Simulation summary

PBE0-D3(BJ)//ωB97X-D3(BJ) predicts that the gas-phase reaction Al(CH3CH(CH3)O)(CH3)2 + Si(NH2)(OSiH3)3 → Al(NHSi(OSiH3)3)(CH3)2 + CH3CH(CH3)OH (second reactant: a molecular model of an amino group on oxide; surface modeled: silicon oxynitride) (remark: not checked against measurements; the pair has a much lower bound form, so the molecule may stay on the site instead; the new group bends back onto the metal, which a surface may not allow) has a H(products) − H(reactants) at 298 K of 10.0 kJ mol⁻¹.
HSE06 gives Ru in an interstitial position in alpha-aluminum oxide (space group R-3c) (charge -1, spin 1/2, about C1 symmetry, nucleus: O with 3 Al at 1.83 to 1.93 Å and 1 Ru at 2.25 Å, 2.25 Å from the atom with the most spin) (remark: this charge is never the stable one) a PAW-sphere p spin population of the atom of 0.059 electrons.
HSE06 gives a Co-on-Al substitution in cubic ordered In0.25Al0.75As (space group P-43m) (atomically ordered alloy) (remark: less sure for a partly filled d or f shell; this method missed its lab check) a (1-/0) charge transition level above the VBM of 0.26 eV and a (1-/0) charge transition level below the CBM of 1.89 eV.
PBE0-D3(BJ)//ωB97X-D3(BJ) gives gaseous Cr(CO)5(OH2) (name: aquapentacarbonylchromium) (remark: not checked against measurements) an adiabatic electron affinity (AEA) with the anion as a loose complex of fragments of 1.77 eV and a VDE (anion optimizes to a loose complex of fragments) of 2.82 eV.
r2SCAN predicts that the complex formed by a native O interstitial and a Mo-on-In substitution in bixbyite indium(III) oxide (space group Ia-3) (net charge +1, at the In lattice position having 6 O atoms 2.13 to 2.23 Å away) (remark: such values missed their lab check) has an O 1s binding energy shift from the defect-free crystal in the initial-state approximation, for one atom 3.2 Å from the defect centre (lower value of 2 site types at this distance) of 0.17 eV, an initial-state chemical shift of the oxygen 1s binding energy, referenced to the perfect lattice, for the atom with the higher value of 2 distinct kinds lying 3.2 Å from the centre of the defect of 0.34 eV, an O 1s EB(defective) − EB(pristine), initial state only, single atom, 3rd highest value of 3 kinds of site at 3.4 Å from the defect centre of -0.02 eV, an oxygen 1s initial-state chemical shift in binding energy, referenced to the perfect lattice, for the atom with the 2nd highest value among 3 distinct kinds lying 3.4 Å from the centre of the defect of 0.36 eV, an initial-state O 1s core-level binding-energy shift relative to the perfect crystal (single atom 3.4 Å from the defect center, highest value among 3 inequivalent sites at that distance) of 0.52 eV and an initial-state O 1s core-level binding energy shift relative to the pristine crystal for an atom 3.6 Å from the defect center of 0.38 eV.
r2SCAN gives interstitial fluorine at the 90° Shockley partial with an indium core in cubic indium(III) phosphide (InP) (space group F-43m) (Burgers vector 1/6⟨112⟩, line along ⟨110⟩, glide plane (111), core structure: glide set, with the double-period reconstruction, one defect per 16.7 Å of line) (remark: this method missed its lab check in Si; includes the potential of a charged line, which depends on the cell) a defect–dislocation binding energy (>0 attractive), Fermi level 64% up the band gap, core charge +1, bulk charge -1 of 1.25 eV and a defect–dislocation binding energy for q = +1, positive for attraction of 2.58 eV.
HSE06 gives an Os-on-Mg substitution in B1 magnesia (charge -1, spin 1/2, about D4h symmetry, nucleus: Mg with 6 O at 2.08 to 2.13 Å, 2.94 Å from the atom with the most spin, mean of 4 alike) an e²qQ/h for ²⁵Mg of -1.10 MHz, an EFG asymmetry (Vxx − Vyy)/Vzz of 0.07 and a ∫(ρ↑ − ρ↓) dV over the atom's Voronoi cell of 0.000 electrons.
PBEsol ΔSCF on r²SCAN+rVV10 geometries gives a C atom (in CH3; bonded to 3 H, and to Si of the surface) of reacted GaMe3 (split into C2H6Ga (on Si) and CH3 (on Si)) on bare Si(111) reconstructed 2×2 with adatoms and rest atoms (areal coverage of 0.65 per square nanometer) (remark: not checked against measurements; the real surface's full reconstruction is left out; other products may be lower) a C 1s core-level shift (CLS) referenced to C with 3 H and one Ga as bonded neighbors in the free TMGa molecule of -0.75 eV.